Simulation summary

low-density amorphous InGaZnO$_{4}$ (4.75 g/cm³), O atom (bonded to 1 In, 1 Ga and 1 Zn; to 2 In, 1 Ga and 1 Zn without the defect; 2.39 Å from the defect) at an O vacancy (charge +2; the missing O was bonded to 1 In, 1 Ga and 2 Zn; nearest metals Zn at 2.0 Å, Ga at 2.1 Å, Zn at 2.1 Å, In at 2.9 Å and Zn at 3.1 Å) by r2SCAN meta-GGA (remark: not checked against measurements; a learned potential made the glass; without the cell's charged background, about 0.2 eV higher per unit of positive charge; with the core hole its sign may differ) => O 1s binding energy shift without final-state effects, relative to the O average in the defect-free film -0.43 eV, ΔE$_{B}$(O 1s, initial state) with respect to the same site in the defect-free cell -0.18 eV